Compound & Symmetry & System & Method & Remark & Result \\
\hline
a-InGaZnO (In:Ga:Zn = 5:1:6) & - & O atom (bonded to 2 In and 2 Zn at 1.98 to 2.52 Å), pristine structure from quench run 7 & DFT-r2SCAN & such values missed their lab check; a learned potential made the glass & C_Q(¹⁷O) 3.25 MHz; quadrupole asymmetry parameter η 0.77 \\
ordered In₀.₅Al₀.₅P & P4̄m2, No. 115 & silver replacing indium (AgIn) & DFT-HSE06 & less sure for a partly filled d or f shell & trap level Et − Ev (+1/0) 0.12 eV; trap depth Ec − Et (+1/0) 2.15 eV; trap level Et − Ev (0/−1) 0.51 eV; trap depth Ec − Et (0/−1) 1.76 eV; trap level Et − Ev (−1/−2) 1.01 eV; trap depth Ec − Et (−1/−2) 1.25 eV \\
interstitial H near the interface of Al2O3 on cation-terminated In0.5Ga0.5As(001) & - & 4.4 Å into the amorphous Al2O3 from interface 1, the upper cation-terminated (001) face of In0.5Ga0.5As against Al2O3, bonded to 1 O at charge +1, bonded to 1 Al at charge -1 & DFT-HSE06 & one site in one model; one charge is only metastable; not converged with the cell's size; its depth differs with its charge; this method missed its lab check; includes rebonding & ΔQ = (Σ mi ΔR_i²)^½ between charge states +1 and -1 14.7 amu^½ Å \\
the reaction Ru(Me-amd)2(CO)2* + O* → Ru(Me-amd)(CO)2* + CH3NC(CH3)(O)NCH3* on Ru(0001) & - & Me-amd: N,N'-dimethylacetamidinate & r2SCAN+rVV10//rev-vdW-DF2 & the same calculation in rev-vdW-DF2 missed its lab check; the saddle is only one stage's, and another may be higher; the barrier may be far too high, as the path may not begin at the reactant's lowest pose; DFT didn't follow the whole path & activation energy relative to the separately adsorbed reactants 2.54 eV \\
clean (111) surface of Cu₂O & - & surface Cu atom (bonded to H and O; 0.8 Å below the adsorbate-free surface's top heavy atom) beside reacted SiH3(NiPr2) (split into C6H16NSi (on Cu and O) and H (on Cu)), adsorbed at an areal density of 0.81/nm² & r2SCAN ΔSCF on r2SCAN+rVV10 geometries & its lab check passed, but had no case like this; another termination may be more stable; the surface is metastable, as it has a lower form; includes a rearrangement of the slab; its calibration, in a metal, may not carry over; other products may be lower; less sure for a transition metal in a compound & Cu 2p3/2 core-level binding energy (CLBE, from the surface's pre-adsorption vacuum level, aligned to one measured peak) 937.90 eV \\
gaseous MoCp(OH) & - & name: (cyclopentadienyl)(hydroxo)molybdenum & binary-encounter-Bethe (BEB) theory on G0W0 levels//ωB97X-D3(BJ) & not checked against measurements & peak electron-impact TICS 21.5 Å²; electron ionization (EI) cross-section peak energy 70 eV \\
Ti₂AlC & P6₃/mmc, No. 194 & lanthanum diffusion via vacancies, substitutional on the Al site, paired with V_Al & RPBE on r2SCAN geometries & the same calculation in r2SCAN missed its lab check; diffusion in real samples may be far faster & activation energy for diffusion including the vacancy formation energy relative to bulk aluminum 3.09 eV \\
ClF₃ on fluorinated anatase TiO₂(101) (5.2 terminal and 5.2 bridging F per nm²) & - & non-dissociative adsorption, θ = 0.86 nm⁻² & r2SCAN+rVV10 & not checked against measurements & adsorption energy E_ads (negative = exothermic) -0.34 eV \\
InGaZnO4 & P2/m & Rh on Ga's site, Ga and Zn ordered in rows, charge 0, spin 1, about Cs symmetry, nucleus: O with 1 Rh at 2.01 Å and 3 In at 2.21 to 2.24 Å, 2.01 Å from the atom with the most spin & PBEsol on HSE06 geometries & - & isotropic part of the ¹⁷O hyperfine tensor -1.02 MHz; A_dip(¹⁷O) (A∥ = A_iso + 2A_dip) 1.40 MHz; CQ(¹⁷O) -3.19 MHz; net unpaired spin inside the atomic Voronoi polyhedron 0.019 electrons \\
CuAu-I ordered In₀.₅Ga₀.₅As & - & silicon-vacancy pair (SiIn–VIn), In and Ga in alternate (001) planes (the real alloy is mostly random), charge -2, Cs symmetry, local vibrational mode: the 2nd highest of 3 & DFT-r2SCAN & - & wave number within the harmonic approximation 338 cm^-1; harmonic vibrational frequency (64-site supercell, single k-point) 341 cm^-1; harmonic frequency with the defect's ²⁸Si replaced by ³⁰Si 328 cm^-1 \\
pre-reactive complex for gas-phase ligand exchange between SnCl₂ and AlH(CH₃)₂ to form SnHCl and Al(CH₃)₂Cl & - & S = 0 & ωB97X-D3(BJ) & - & entropy change from the isolated reactants at 298 K and 1 bar -174.6 J/(mol K); Sn–C bond length (additional bond between the reactants) 2.47 Å; MBO(Sn–C) for the additional bond between reactants 1 and 2 0.53; overall charge on the first reactant's atoms by Hirshfeld (stockholder) partitioning 0.03 e \\
(111)-oriented Si slab with one Si-H bond per top atom, to which 3.5 HF per nm² is then added & - & recoil ejection of H from the surface, 4.511 eV primary knock-on atom H in the topmost position, 1 H–Si bond to the slab, directed along the normal toward vacuum, 1.15 nm² cell, 0 K, one simulation & r2SCAN molecular dynamics & - & normal kinetic energy of the H atom at 1.87 fs 3.86 eV; normal kinetic energy of the H atom at 4.01 fs 2.49 eV; normal kinetic energy of the H atom at 6.72 fs 1.23 eV; normal kinetic energy of the H atom at 10.25 fs 0.63 eV; normal kinetic energy of the H atom at 16.19 fs 0.31 eV \\
α-cristobalite SiO2(101) with 4.9 single silanols per nm² & - & band of the symmetric Ir-C stretch of CH bonded to two C and Ir (mixed with the skeletal bend at CH bonded to two C and Ir; one mode per cell) at the reacting site after the step O-H* + Ir(EtCp)(cod) → O-Ir(cod)* + EtCpH (cod = 1,5-cyclooctadiene), 1.6 nm² cell & rev-vdW-DF2 & not checked against measurements; the product may have lower forms & integrated IR absorption intensity per cell, polarised along the surface normal 0.8 km/mol \\
La₂Si₂O₇ (amorphous) & - & reaction La-O + CH3OH → La-OCH3 + H-O of one molecule with one La-O bond, at one typical 2.64 Å bond of the attacked LaO8 unit, leaving-group O attached to 1 Si and 3 La, its other bonds at 94°, 98° and 113° to this one & r2SCAN on r2SCAN+rVV10 geometries & the same calculation in r2SCAN+rVV10 missed its lab check on reaction energies; a learned potential made the glass; other bonds change too; the search is unsure in glasses with a metal & reaction energy relative to the gas-phase molecule and the pristine glass (negative = exothermic) 1.82 eV \\
layered hexagonal (held flat) AlN with Zn on 16.7% of the cation sites and Si on 16.7% of the cation sites & - & clamped to the wurtzite phase's (0001) plane at -1% biaxial strain, one quasi-random Al32Zn8Si8N48 cell & DFT (LDA) & not checked against measurements & relative energy (wurtzite film = 0) 553.7 meV per formula unit \\
amorphous InZnO_x (In/Zn = 1/2) & - & O atom (neighbours Zn at 1.86 Å (which has 4 O), In at 2.04 Å (6 O), In at 2.17 Å (5 O); 2.55 Å from the defect) at interstitial H (charge -1; as H on metal; nearest metals In at 1.9 Å, In at 2.0 Å, Zn at 2.8 Å, In at 2.9 Å and Zn at 3.1 Å) & r2SCAN ΔSCF & not checked against measurements; a learned potential made the glass; usually not the lowest form at this charge; without the cell's charged background, about 0.2 eV higher per unit of positive charge & ΔBE(O 1s) relative to the O mean in the defect-free film -0.53 eV \\
amorphous InZnO_x (In/Zn = 2/1) & - & O atom (bonded to 3 In and 1 Zn; 3.02 Å from the defect) at interstitial H (charge -1; as a hydroxyl; nearest metals Zn at 2.5 Å, Zn at 2.6 Å, Zn at 2.6 Å, In at 2.7 Å and In at 2.8 Å) & DFT-r2SCAN & such values missed their lab check; a learned potential made the glass; it may ionize in a larger cell; metals trap two of the electrons, and in HSE06 such forms are almost never as stable as charge +1 & C_Q(¹⁷O) 2.75 MHz; quadrupole asymmetry parameter η 0.06 \\
ordered Hf₀.₅Zr₀.₅O₂ & Pc, No. 7 & lanthanum-magnesium pair (LaHf–MgHf), ordered alloy, lowest-energy configuration for each charge state & DD-r2SCAN & not checked against measurements & defect relaxation volume in charge state -1 at EF = E_VBM 12.4 Å3; V_rel (q = -1, EF = CBM) 10.2 Å3; gradient of formation energy against tensile biaxial strain, (001) plane, charge -1, p-type limit (EF at VBM) -151 meV/%; formation energy change per unit tensile strain under [100] uniaxial stress, q = -1, EF at the valence band maximum 46 meV/% \\
monoclinic hafnium oxide & - & niobium-strontium pair (NbHf–SrHf), charge 0, spin 1/2, about C1 symmetry, nucleus: Hf with 7 O at 2.03 to 2.22 Å, 3.08 Å from the atom with the most spin & r2SCAN on HSE06 geometries & this charge is never the stable one; the isotropic part lacks core polarization & isotropic hyperfine coupling constant of ¹⁷⁷Hf -7.52 MHz; ¹⁷⁷Hf anisotropic hyperfine parameter b (A∥ = a + 2b) -0.37 MHz \\
reaction of Si(NH₂)₂(NHSiH₃)₂ with H₂O₂ in water to give SiH₃(NH₂) and Si(NH₂)₂(OOH)(NHSiH₃) & - & purely implicit solvation in pure water, undissociated molecules at 1 M & DLPNO-CCSD(T)/CBS//B3LYP-D4 plus ωB97M-V/SMD solvation & checked against only a few measurements & Gibbs free energy of reaction at 25 °C -22.9 kJ mol⁻¹ \\
amorphous InZnO_x (In/Zn = 1/1) & - & H atom (neighbours Zn at 1.70 Å (which has 3 O), Zn at 1.71 Å (3 O), Zn at 2.13 Å (5 O); nearest O at 2.60 and 2.72 Å) at interstitial H (charge -1; as H on metal; nearest metals Zn at 1.7 Å, Zn at 1.7 Å, Zn at 2.1 Å, In at 3.4 Å and Zn at 3.5 Å) & HSE06 on r2SCAN geometries & such values missed their lab check, which had only other elements; a learned potential made the glass; usually not the lowest form at this charge; includes a lasting rearrangement of the glass & C_Q(²H) -0.046 MHz; quadrupole asymmetry parameter η 0.55 \\
dissociation of adsorbed Mo(CH₂CHCHCH₂)₃ into adsorbed Mo(CH₂CHCHCH₂)₂(CH₂CHCHCH) and H on Mo(110) & - & - & RPBE//rev-vdW-DF2 & - & Ea from the adsorbed reactant 0.24 eV; apparent activation barrier, referenced to the gas-phase reactant -3.20 eV \\
gaseous Gd(C10H10F7O2)3(bipy) (C10H10F7O2 has SMILES CC(C)(C)C(=O)C=C([O-])C(F)(F)C(F)(F)C(F)(F)F) & - & from the crystal with space group P21/c, 4 formula units per primitive cell, hypothetical packing copied from the Dy analogue & rev-vdW-DF2 & - & electric dipole moment 9.00 D; average Gd-O bond distance 2.342 Å; average Gd-N bond distance 2.564 Å \\
SiO2 on 4H-SiC(1-100) & - & Si atom (bonded to 3 C at 1.86 to 1.88 Å; 0.0 Å from the defect's centre; 0.4 Å into the 4H-SiC from the interface) at a Si dangling bond (backed by three C) (charge 0; spin moment 1 μB; 0.4 Å into the 4H-SiC from the interface) in a stack & HSE06 ΔSCF & atoms' shifts narrowly missed their lab check; one small model of the interface; the mean of any spin-split line; the frozen core made Si's shifts 12% too large in test molecules & Si 2p core-level shift relative to the same atom in the defect-free structure -0.01 eV \\